{"compound": "Sr₃Y₂Cu₂O₅Se₂", "space_group": "I4/mmm, tetragonal", "method": "r2SCAN", "density [g cm⁻³]": 5.356, "mean nearest-neighbour distance [Å]": 2.396, "lattice parameter a [Å]": 4.312, "lattice parameter c [Å]": 26.87, "mean distance between the yttrium site and the 5 closest atoms [Å]": 2.171}
{"compound": "ordered Mg₀.₅Zn₀.₂₅Cd₀.₂₅O", "space_group": "P1̄, triclinic", "method": "r2SCAN", "density [g cm⁻³]": 5.778, "mean nearest-neighbour distance [Å]": 2.116, "lattice parameter a [Å]": 5.341, "b [Å]": 6.130, "lattice parameter c [Å]": 6.213}
{"compound": "Mn₃WO₈", "space_group": "P2, monoclinic", "method": "r2SCAN", "remark": "not the ground state", "density [g cm⁻³]": 6.495, "mean nearest-neighbour distance [Å]": 1.905, "lattice parameter a [Å]": 4.500, "b [Å]": 5.514, "lattice parameter c [Å]": 4.912, "β (conventional cell) [deg]": 91.00}
{"compound": "Ag₂TiN₂", "space_group": "P3̄m1, trigonal", "method": "r2SCAN", "density [g cm⁻³]": 7.771, "mean nearest-neighbour distance [Å]": 2.207, "lattice parameter a [Å]": 3.067, "lattice parameter c [Å]": 7.651, "mean distance between the silver site and the 3 closest atoms [Å]": 2.432}
{"compound": "Ta₅Cu", "space_group": "P4/mmm, tetragonal", "method": "r2SCAN", "density [g cm⁻³]": 15.78, "mean nearest-neighbour distance [Å]": 2.790, "lattice parameter a [Å]": 3.300, "lattice parameter c [Å]": 9.358, "mean distance between the tantalum site and the 14 closest atoms [Å]": 3.002}
{"compound": "Y5Ti3N8", "space_group": "R-3m", "method": "r2SCAN", "density [g cm⁻³]": 5.838, "mean nearest-neighbour distance [Å]": 2.266, "lattice parameter a [Å]": 6.541, "lattice parameter c [Å]": 16.13, "mean distance between the titanium site and the 6 closest atoms [Å]": 2.220}
{"compound": "copper indium ditelluride", "space_group": "Pm, monoclinic", "method": "rev-vdW-DF2", "density [g cm⁻³]": 6.373, "mean nearest-neighbour distance [Å]": 2.788, "lattice parameter a [Å]": 4.342, "b [Å]": 4.332, "lattice parameter c [Å]": 6.009, "β (conventional cell) [deg]": 91.42, "experimental value": "CuInTe2 (chalcopyrite, I-42d): density = 6.1 g/cm³"}
{"compound": "LiScHfCoCu₂Al₃", "space_group": "Pm, monoclinic", "method": "r2SCAN", "density [g cm⁻³]": 6.043, "mean nearest-neighbour distance [Å]": 2.551, "lattice parameter a [Å]": 7.108, "b [Å]": 3.057, "lattice parameter c [Å]": 7.150, "β (conventional cell) [deg]": 118.4}